r2SCAN+SOC gives Sb₃AsTe₆ (P2₁/m) a spin splitting of the valence band of 0.00 meV, a valence-band spin-splitting strength α_v of 0.00 eV Å, a conduction-band spin splitting of 0.00 meV and a CB spin-splitting coefficient α of 0.00 eV Å.

r2SCAN+SOC predicts that BYF (I4̄2m) has a spin splitting of the valence band of 5 meV and a conduction-band spin splitting of 0.00 meV.

r2SCAN+SOC gives C₁₁H₉BrN₂O₂ (P1̄) a spin splitting of the valence band of 0.00 meV, a valence-band spin-splitting strength α_v of 0.00 eV Å, a conduction-band spin splitting of 0.00 meV and a CB spin-splitting coefficient α of 0.00 eV Å.

r2SCAN+SOC predicts that SrYAuTe₂Se (Cmcm) has a spin splitting of the valence band of 0.00 meV, a valence-band spin-splitting strength α_v of 0.00 eV Å, a conduction-band spin splitting of 0.00 meV and a CB spin-splitting coefficient α of 0.00 eV Å.

r2SCAN+SOC gives AlBr₃·6H₂O (R3̄c) a spin splitting of the valence band of 0.00 meV, a valence-band spin-splitting strength α_v of 0.00 eV Å, a conduction-band spin splitting of 0.00 meV and a CB spin-splitting coefficient α of 0.00 eV Å.

r2SCAN+SOC gives In₅Se₅Br (Pmn2₁) a spin splitting of the valence band of 56 meV and a conduction-band spin splitting of 23 meV.

r2SCAN+SOC gives Li₄BaN₂ (I4₁/amd) a spin splitting of the valence band of 0.00 meV, a valence-band spin-splitting strength α_v of 0.00 eV Å, a conduction-band spin splitting of 0.00 meV and a CB spin-splitting coefficient α of 0.00 eV Å.

r2SCAN+SOC gives Ba2Bi2Si4O13 (C2/c) a spin splitting of the valence band of 0.00 meV, a valence-band spin-splitting strength α_v of 0.00 eV Å, a conduction-band spin splitting of 0.00 meV and a CB spin-splitting coefficient α of 0.00 eV Å.

r2SCAN+SOC predicts that C₁₅H₁₇N₃OS (P1̄) has a spin splitting of the valence band of 0.00 meV, a valence-band spin-splitting strength α_v of 0.00 eV Å, a conduction-band spin splitting of 0.00 meV and a CB spin-splitting coefficient α of 0.00 eV Å.

r2SCAN+SOC gives Y₂CS (P6₃/mmc) a spin splitting of the valence band of 0.00 meV, a valence-band spin-splitting strength α_v of 0.00 eV Å, a conduction-band spin splitting of 0.00 meV and a CB spin-splitting coefficient α of 0.00 eV Å.

r2SCAN+SOC predicts that C₁₆H₁₀AgClN₂O₄ (Pc) has a spin splitting of the valence band of 2 meV and a conduction-band spin splitting of 0.00 meV.

r2SCAN+SOC gives SbP₃O₉ (Cc) a spin splitting of the valence band of 1 meV, a conduction-band spin splitting of 22 meV and a CB spin-splitting coefficient α of 0.13 eV Å.

r2SCAN+SOC predicts that Rb₃Bi₅Cu₂S₁₀ (Pnnm) has a spin splitting of the valence band of 0.00 meV, a valence-band spin-splitting strength α_v of 0.00 eV Å, a conduction-band spin splitting of 0.00 meV and a CB spin-splitting coefficient α of 0.00 eV Å.

r2SCAN+SOC gives Se (C2221) a spin splitting of the valence band of 32 meV, a valence-band spin-splitting strength α_v of 0.43 eV Å and a conduction-band spin splitting of 68 meV.

r2SCAN+SOC predicts that Cs₂Rb₄Zn₂O₅ (C2/m) has a spin splitting of the valence band of 0.00 meV, a valence-band spin-splitting strength α_v of 0.00 eV Å, a conduction-band spin splitting of 0.00 meV and a CB spin-splitting coefficient α of 0.00 eV Å.

r2SCAN+SOC predicts that Cs₄CeO₄ (C2/m) has a spin splitting of the valence band of 0.00 meV, a valence-band spin-splitting strength α_v of 0.00 eV Å, a conduction-band spin splitting of 0.00 meV and a CB spin-splitting coefficient α of 0.00 eV Å.